Within PBE+D3(BJ), the (110) face of rocksalt lutetium monosulfide (5.6 Å film) (remark: doubtful) is found to have a density of states within about 0.2 eV of the Fermi level of 0.683 states/eV per atom.
The (10-10) face of dhcp cobalt metal (8.6 Å film) was studied in DFT (PBE), where its density of states within about 0.2 eV of the Fermi level equals 1.024 states/eV per atom, its spin polarisation near the Fermi level equals -71.57 % and its largest spin moment on one atom equals 1.807 μB.